Simulation summary

## HfZrO4 (HZO) (space group P2_1), La incorporated on the Zr sublattice, atomically ordered alloy, growth limit most favourable to defect formation, lanthanum and zirconium chemical potentials of -8.08 and -9.04 eV, respectively, measured from the elements
r2SCAN with HSE06 band edges results
remark: not checked against measurements
E_f(q = +1, EF = E_VBM): 2.19 eV

## the aqueous conversion of [Co(C2H5O7P2)(H2O)3] (octahedral, quintet, ligand bound by 1 alcohol O and 2 phosphoryl O, protonated at phosphoryl O ×2) to [Co(C2H5O7P2)(H2O)4] (octahedral, quintet, ligand bound by 2 phosphoryl O, protonated at phosphoryl O ×2), balanced by liquid water; ligand, in any protonation state: 1-hydroxyethane-1,1-diphosphonate
ωB97M-V/SMD//B3LYP-D4 with 12 explicit outer waters and a learned potential's vibrations results
remark: not checked against measurements; unsure by about 10 kJ/mol; a ligand is largely a radical, so the oxidation state is only formal
standard free energy change ΔG° at 25 °C: 26.0 kJ/mol

## near-interfacial V_O (H added) in Si4O5N2/Si(001), 4.7 angstroms inside the Si4O5N2 (amorphous) from interface 1
r2SCAN results
remark: one site in one model; this method missed its lab check
equilibrium Si-H bond length, charge state 0: 1.459 Å
harmonic Si-H stretch wavenumber, charge state 0: 2370 cm-1
anharmonic ν̃(Si–H) stretch, charge state 0: 2311 cm-1
harmonic Si–D stretching frequency, charge state 0: 1705 cm-1
anharmonic stretch wavenumber of the Si-D bond, charge 0: 1675 cm-1

## TiN (titanium nitride) (space group Fm-3m), close-packed A-type ledge, whose riser is a square microfacet, on the (111) face (titanium termination), single-layer unreconstructed step on the (335) vicinal, terrace width 9.5 Å, second most stable termination in PBEsol at mid-range chemical potentials, lowest-CN site Ti (CN = 3), ΔN_N = +0.33 per period relative to the stoichiometric crystal and terraces
r2SCAN+rVV10 on rescaled PBEsol geometries results
remark: this method missed its lab check; run without spin, though a magnetic state lies lower; the unreconstructed terrace may be unstable against steps
E_step per period (μ halfway between the pure-element limits): -435 meV
step formation energy β per unit length (chemical potentials halfway between the elemental limits): -145.2 meV/Å
titanium-rich step-edge formation energy per repeat (μ_Ti at its pure-element value): 247 meV
nitrogen-rich step-edge formation energy per repeat (μ_N at its pure-element value): -1117 meV